third transition state in the aqueous cleavage of the Si-Ge bond of SiH(GeH3)(OH)-GeH3 (a cluster model of SiGe) by F⁻ with NH4⁺, 3 further explicit waters, etchant at 1 mol/L, its parts already together, associative path; at this point: H transfer; B3LYP-D4/C-PCM; Si-Ge distance (bond to the leaving group) 4.133 Å; magnitude of the imaginary frequency 1198 cm-1
first saddle point for HF2⁻-driven Si-Ge bond cleavage in Si(GeH3)3-GeH3, a cluster model for SiGe, with the NH4⁺ cation, in aqueous solution, 3 further explicit waters, etchant at 1 mol/L, its parts already together, direct path with no adduct; at this point: Si-F forms, Si-Ge breaks and H transfer; B3LYP-D4/C-PCM; Si-Ge distance (bond to the leaving group) 3.592 Å; magnitude of the imaginary frequency 103 cm-1; Si-F distance (forming bond) 1.688 Å; angle between the forming bond and the bond to the leaving group 166 degrees
second intermediate in the aqueous cleavage of the Si-Ge bond of Si(OH)-Ge at a corner of a ten-atom cage cut from silicon and capped with H, as on a (111) face, with Si elsewhere (a cluster model of SiGe) by F⁻, 3 further explicit waters, etchant at 1 mol/L, associative path; at this point: with the bond broken and a new group on the center; B3LYP-D4/C-PCM; Si-Ge distance (bond to the leaving group) 3.107 Å; Si-F distance (new bond) 1.685 Å; angle between the new bond and the bond to the leaving group 175 degrees
TS1 for Si–Ge bond cleavage in SiH2(GeH3)-GeH3 (SiGe cluster model) by aqueous OH⁻, 4 further explicit waters, etchant at 1 mol/L, associative path; at this point: Si-O forms; B3LYP-D4/C-PCM; Si-Ge distance (bond to the leaving group) 2.386 Å; magnitude of the imaginary frequency 115 cm-1; Si-O distance (forming bond) 2.322 Å; angle between the forming bond and the bond to the leaving group 83 degrees
first saddle point along the Si–Ge bond-breaking path for SiF3-Ge(SiH3)3 (SiGe cluster model) + H2O in the aqueous phase, 3 further explicit waters, in pure water, associative path; at this point: Si-O forms and H transfer; B3LYP-D4/C-PCM; Si-Ge distance (bond to the leaving group) 2.388 Å; magnitude of the imaginary frequency 200 cm-1; Si-O distance (forming bond) 2.281 Å; angle between the forming bond and the bond to the leaving group 177 degrees
the intermediate in the aqueous cleavage of the Si-Ge bond of SiH3-GeH3 (a cluster model of SiGe) by water (helped by H3PO4), 3 further explicit waters, etchant at 1 mol/L, direct path with no adduct; at this point: with the bond broken and a new group on the center; B3LYP-D4/C-PCM; Si-Ge distance (bond to the leaving group) 4.266 Å; Si-O distance (new bond) 1.677 Å; angle between the new bond and the bond to the leaving group 41 degrees
first reaction intermediate formed when the OH⁻ ion cleaves the Si-Ge bond of Si(OH)3-Ge(SiH3)3 (a model cluster for SiGe) in aqueous solution, 3 further explicit waters, etchant at 1 mol/L, associative path; at this point: adduct; B3LYP-D4/C-PCM; Si-Ge distance (bond to the leaving group) 2.587 Å
second intermediate of the Si(OH)2F–GeH3 cluster (modelling SiGe) during hydrolytic cleavage of its Si–Ge bond in water, 3 further explicit waters, in pure water, associative path; at this point: with the bond broken and a new group on the center; B3LYP-D4/C-PCM; Si-Ge distance (bond to the leaving group) 4.483 Å